Simulation summary

| Compound | Space group | System | Functional | Remark | Result | observed |
|---|---|---|---|---|---|---|
| Cd4HgSSe4 | R3m | -0.8% (0001) biaxial strain | PET-MAD-S 1.6 (machine-learned potential) | - | average volume per atom 28.1 Å³ per atom | - |
| CdBeSSe | Pmn2_1 | +0.8% (001) biaxial strain | PBEsol+D3(BJ) | - | theoretical E_gap 1.83 eV | - |
| BaCd2Sb | P4mm | - | PBEsol | - | ΔE_f -0.36 eV per atom | - |
| Cu2GaAlSe2S2 | P1 | - | LDA | - | reciprocal of the direction-averaged inverse hole effective mass 0.341 mₑ; enthalpy of mixing ΔH_mix from the I-4 end members Cu2GaAlSe4 and Cu2GaAlS4 3.629 meV per atom | - |
| WTi5C4Si2 | P3m1 | - | PBEsol | - | minimum optical phonon frequency ω_min at the Γ point (imaginary modes negative) 84.50 cm-1; phonon contribution to the basal-plane electrical resistivity at room temperature 18.90 micro-ohm cm; c-axis electron-phonon resistivity at room temperature 34.03 micro-ohm cm; λ 0.300; average distance an electron travels between collisions at room temperature 9.272 nm | - |
| PdF4 | Fdd2 | +0.8% (001) biaxial strain | r2SCAN+D3(BJ)-ATM | without LO-TO splitting | ω_max(Γ) 669 cm-1 | - |
| Ag3NO3S | R3c | - | PBE0+SOC | - | Voigt–Reuss–Hill shear modulus 11.38 GPa; Hill Young's modulus E_H 29.89 GPa; elastic modulus C11 44.33 GPa; elastic modulus C12 13.45 GPa; elastic modulus C13 21.35 GPa; elastic modulus C33 38.40 GPa | - |
| Na3TeO4Cl | P-43m | - | HSE06+BSE | - | binding energy E_b of the lowest-energy direct exciton 2.282 eV; lowest optically allowed excitonic transition energy 3.382 eV | - |
| K2MgGeSe4 | I-42m | +3.6% biaxial strain in the (110) plane, other dimensions held | PBEsol | - | theoretical E_gap 1.84 eV | - |
| Ca2AlSbO6 | C2/m | - | PBEsol | - | Debye temperature derived from elastic moduli 630.5 K | - |
| L12 VNi3 | - | - | PBEsol | - | DOS within ~0.4 eV of E_F 1.177 states/eV per atom; spin polarization P close to the Fermi level 52.65 %; maximum zone-centre phonon frequency ω_max of the modelled cell 277.5 cm-1; highest spin magnetic moment among all atomic sites 0.848 μ_B | - |
| In2BNP2 | Cm | - | PBEsol | - | K_0 105 GPa | - |
| CaPtGeSi2 | I4mm | - | PET-OMat-S (machine-learned potential) | - | ΔE_f -0.61 eV per atom | - |
| ZnP2 | P63/mmc | - | optB88-vdW | - | ΔE_f 0.11 eV per atom | ZnP2 (phase not stated): formation enthalpy = -101.7 kJ/mol (298 K, relative to white phosphorus) |
| TlAlPAs | R3m | - | HSE06 | - | ΔE_f -0.23 eV per atom | - |
| InAl5P4Bi2 | P3m1 | - | SCAN | - | DOS within ~0.4 eV of E_F 0.167 states/eV per atom | - |
| V3W5 | Im-3m | +1.5% (110) biaxial strain, out-of-plane dimension fixed | r2SCAN | without LO-TO splitting | ω_max(Γ) 290 cm-1 | - |
| PbSnSTe | C2/m | - | SG4 | - | theoretical E_gap 0.00 eV | - |
| Pd5Pt | P4/mmm | - | PBEsol | - | average volume per atom 14.6 Å³ per atom | - |
| Ti3S5Se | Cm | - | rVV10 | - | DOS within ~0.2 eV of E_F 0.179 states/eV per atom; Voigt–Reuss–Hill shear modulus 25.67 GPa; Hill Young's modulus E_H 63.64 GPa; ν (Hill average) 0.240 | - |
| SiGe | P-6m2 | under +1.2% shear between [0001] and [11-20] | PBEsol | - | theoretical E_gap 0.33 eV | Si0.5Ge0.5 (alloy, amorphous): optical gap = 1.45 eV (film, hydrogenated a-Si,Ge:H, about 50 at.% Ge, glow discharge, Tauc plot) |
| Sr3CaO4 | Pm-3m | - | rigid-ion Morse (force field) | - | average volume per atom 16.2 Å³ per atom | - |
| SnSi5 | I-4m2 | - | LDA | doubtful: it includes the strain energy of another functional's geometry | ΔE_f 0.09 eV per atom | - |
| GeSi3C3Sn | Amm2 | - | PBEsol | - | transverse elastic wave velocity in the polycrystal 4.226 km/s; Debye temperature derived from elastic moduli 581.1 K | - |
| Sr2MnZnO2Se2 | Cm | - | r2SCAN | - | net magnetic moment μ 0.00 Bohr magnetons per atom | - |
| MgAgSe2O6 | C2/m | -1.2% uniaxial strain parallel to [100] | SevenNet-l3i5 (machine-learned potential) | - | minimum optical phonon frequency ω_min at the Γ point (imaginary modes negative) 78.95 cm-1 | - |
| Ca5NbO6 | C2/m | -1.2% uniaxial strain along [100] | WC | - | DOS within ~0.4 eV of E_F 0.469 states/eV per atom | - |
| BeAg2SnTe4 | I-4 | - | PBEsol | - | K_0 49 GPa | - |
| Mo2SiP | Pmn2_1 | - | r2SCAN | - | average volume per atom 14.6 Å³ per atom | - |
| Cs2Ac2SeS3 | Pm | +1.6% axial strain along [100] at fixed cross-section | r2SCAN | - | average nearest-neighbour interatomic distance 3.191 Å; shortest Ac–X distance (X in the first shell) 3.021 Å; maximum first-shell Ac–neighbour separation r_max 3.161 Å | - |
| In2BiSbS6 | Pmn2_1 | - | PBEsol | - | minimum optical phonon frequency ω_min at the Γ point (imaginary modes negative) 21.27 cm-1 | - |
| Ta3Nb2W | Cmmm | - | PBEsol+DMFT | - | max. long-lived d moment (PM state) 0.135 μ_B; largest instantaneous d-electron local moment 1.734 μ_B; quasiparticle mass enhancement factor m*/m_b 1.049 | - |